Task: estimate the r²SCAN result for Ag2In4Ni2BiSb3 in No. 5 (remark: doubtful: the cell and its end members may not have kept one structure).
Answer: ΔE_mix vs. F222 AgIn2NiBi2 and F222 AgIn2NiSb2 -9.415 meV atom⁻¹